DFT results

With r2SCAN, we obtain for a Ni(i) center in wolframite-type scandium niobate a binding energy of one added Ni atom of -3.38 eV, a volume that one added Ni atom takes up of 7.3 Å³ and a change of the cell's net moment with one Ni atom added of 0.00 μB.